| Compound | System | Functional | Remark | h above the central plane of the sheet [Å] |
|---|---|---|---|---|
| individual Co atom on a free-standing 1H-WS$_2$ monolayer in which O occupies one S site of the upper S plane | relaxed adsorption geometry, approach from above | r²SCAN+rVV10 | this method missed its lab check | 2.42 |
| Ru adatom on free-standing 1H-WSe$_2$ monolayer with a WSe_3 vacancy cut from the upper face, one W removed with three of its Se neighbours | relaxed adsorption geometry, approach from above | r²SCAN+rVV10 | this method missed its lab check | -0.04 |
| single Cs atom on free-standing ML 1H-MoS$_2$ with an in-plane S divacancy, both vacancies in the top face at adjacent sites | landing site for approach from below | r²SCAN+rVV10 | this method missed its lab check | -4.41 |